Calculated properties

We ran r2SCAN+rVV10 on a freestanding (010)-oriented antipolar Pbca ZrO₂ thin film with a thickness of 5 cation layers (indices based on a 10.1 × 5.3 × 5.1 Å unit cell, bare surfaces) (remark: not checked against measurements) and found that its average Bader charge per cation in cation layer 1 from each surface, both sides averaged is 2.59 e, its average Bader charge per cation in cation layer 2 from each surface, both sides averaged is 2.67 e and its average Bader charge per cation in cation layer 3 from each surface, both sides averaged is 2.68 e.

When a free-standing (011) film of 8 cation layers cut from polar orthorhombic (Pca21) Hf0.5Zr0.5O2 (polar axis c, Hf and Zr in alternate planes, at -3% biaxial strain, bare, faces named by its polarization as cut) is calculated with r2SCAN+rVV10 (remark: not checked against measurements; the film left that phase as it relaxed, and what it became depends on the search), the mean QTAIM charge of the cations in cation plane 1 from the surface at the positive end of the polarization is 2.61 e, the mean QTAIM charge of the cations in cation plane 2 from the surface at the positive end of the polarization is 2.64 e, the mean QTAIM charge of the cations in cation plane 3 from the surface at the positive end of the polarization is 2.65 e, the mean QTAIM charge of the cations in cation plane 4 from the surface at the positive end of the polarization is 2.66 e, the mean QTAIM charge of the cations in cation plane 5 from the surface at the positive end of the polarization is 2.65 e and the mean QTAIM charge of the cations in cation plane 6 from the surface at the positive end of the polarization is 2.65 e.